DFT results

Ti grain boundary diffusion along the Σ9 (221)[1-10] symmetric tilt boundary in fcc Ir was studied in DFT (PBEsol) (remark: the same calculation in r2SCAN missed its lab check), where its segregation energy relative to the most stable site in bulk Ir (negative = favourable) equals -0.21 eV.